First-principles data

formula; space group; method; remark; energy of mixing from ScIn3O6 and ScAl3O6 in the R3 structure [meV/atom]
ScAl2InO6; R3; HSE06; doubtful: it includes the strain energy of another functional's geometry; 14.96